DFT results

| compound | case | theory | total net spin on carbon atoms [electrons] | total net spin on iron atoms [electrons] | total net spin on silicon atoms [electrons] |
|---|---|---|---|---|---|
| 4H-silicon carbide | interstitial Fe atom (Fe_{i}), 4H polytype, charge 0, spin 1, about C3v symmetry | hybrid DFT (HSE06) | 0.31 | 1.68 | 0.01 |